Computed values

At the r2SCAN level, the Li-Ag-Al compound LiAg2Al (Fm-3m, no. 225) (remark: not checked against measurements) shows a percentage Li s character of the projected density of states at the Fermi level of 4 %, a Li p-state weight in the summed PDOS at E_F of 3 %, a percentage Ag s character of the projected density of states at the Fermi level of 8 %, an Ag p-state weight in the summed PDOS at E_F of 9 %, an Ag-d fraction of the projected DOS at the Fermi energy of 12 % and a percentage Al s character of the projected density of states at the Fermi level of 7 %.
According to r2SCAN, half-Heusler MgNiSb (F-43m, no. 216) (remark: not checked against measurements) has a Sb p-state weight in the summed PDOS at E_F of 42 %.